{"formula": "Cr1 Ge24 Ta11", "sg": "C222", "xc": "GGA-PBEsol", "modulus of rigidity (G) [GPa]": 116, "elastic modulus (E) [GPa]": 281}
{"formula": "Al1 As2 Ba1 Li1", "sg": "Fddd", "xc": "r²SCAN", "modulus of rigidity (G) [GPa]": 26, "elastic modulus (E) [GPa]": 64}
{"formula": "Ga2 Ge5 Ni4", "sg": "R3̄m", "xc": "GGA-PBEsol", "modulus of rigidity (G) [GPa]": 43, "elastic modulus (E) [GPa]": 117}
{"formula": "Al1 Ba1 O6 Sb1 Sr1", "sg": "F4̄3m", "xc": "r²SCAN", "modulus of rigidity (G) [GPa]": 111, "elastic modulus (E) [GPa]": 274}
{"formula": "RaNi2P4", "sg": "Immm", "xc": "r²SCAN", "modulus of rigidity (G) [GPa]": 60, "elastic modulus (E) [GPa]": 151}
{"formula": "Cu1 La1 Te2", "sg": "Pnma", "xc": "r2SCAN+rVV10", "modulus of rigidity (G) [GPa]": 20, "elastic modulus (E) [GPa]": 54}
{"formula": "Li2Al2W3TeO16", "sg": "P2", "xc": "r²SCAN", "modulus of rigidity (G) [GPa]": 76, "elastic modulus (E) [GPa]": 196}
{"formula": "Ge2 Si13 Ti33", "sg": "F222", "xc": "r²SCAN", "modulus of rigidity (G) [GPa]": 90, "elastic modulus (E) [GPa]": 219}
{"formula": "Cs1 Nd1 Te2", "sg": "R3̄m", "xc": "r2SCAN+rVV10", "modulus of rigidity (G) [GPa]": 17, "elastic modulus (E) [GPa]": 43}
{"formula": "Be4 Sb2 Te3", "sg": "I4₁/amd", "xc": "r2SCAN+rVV10", "modulus of rigidity (G) [GPa]": 41, "elastic modulus (E) [GPa]": 99}
{"formula": "HfGe2", "sg": "Fddd", "xc": "r²SCAN", "modulus of rigidity (G) [GPa]": 88, "elastic modulus (E) [GPa]": 214}
{"formula": "indium monotelluride", "sg": "P6̄m2", "xc": "r2SCAN+rVV10", "modulus of rigidity (G) [GPa]": 13, "elastic modulus (E) [GPa]": 34}
{"formula": "Co1 Mn1 Ti1", "sg": "Imma", "xc": "r²SCAN", "modulus of rigidity (G) [GPa]": 90, "elastic modulus (E) [GPa]": 219}
{"formula": "Co2 Ni1 Sn3", "sg": "Cmmm", "xc": "r²SCAN", "modulus of rigidity (G) [GPa]": 63, "elastic modulus (E) [GPa]": 159}
{"formula": "selenium dioxide", "sg": "P2₁", "xc": "r2SCAN+rVV10", "modulus of rigidity (G) [GPa]": 14, "elastic modulus (E) [GPa]": 34}
{"formula": "As1 Ge3 Sb2 Ti3", "sg": "P4/nmm", "xc": "r²SCAN", "modulus of rigidity (G) [GPa]": 76, "elastic modulus (E) [GPa]": 186}
{"formula": "cubic sodium tungstate", "xc": "r²SCAN", "modulus of rigidity (G) [GPa]": 34, "elastic modulus (E) [GPa]": 86}
{"formula": "AgSCN", "sg": "C2/c", "xc": "r²SCAN", "modulus of rigidity (G) [GPa]": 8, "elastic modulus (E) [GPa]": 22}
{"formula": "Hf3 Pd8 Ta1 Ti2", "sg": "P4/mmm", "xc": "r²SCAN", "modulus of rigidity (G) [GPa]": 38.5, "elastic modulus (E) [GPa]": 107}
{"formula": "Bi2 Ta6 W5", "sg": "I4/mmm", "xc": "r²SCAN", "modulus of rigidity (G) [GPa]": 38, "elastic modulus (E) [GPa]": 101}
{"formula": "Li1 Zn3 Zr2", "sg": "P4₃32", "xc": "r²SCAN", "modulus of rigidity (G) [GPa]": 55, "elastic modulus (E) [GPa]": 138}
{"formula": "chalcopyrite MgSiP2", "sg": "I-42d", "xc": "r²SCAN", "modulus of rigidity (G) [GPa]": 38, "elastic modulus (E) [GPa]": 98}
{"formula": "Au2 Rh3 Sc1", "sg": "P3̄m1", "xc": "r²SCAN", "modulus of rigidity (G) [GPa]": 54, "elastic modulus (E) [GPa]": 147}
{"formula": "Y7Cu16MoO32", "sg": "C2", "xc": "r2SCAN+U", "modulus of rigidity (G) [GPa]": 74, "elastic modulus (E) [GPa]": 196}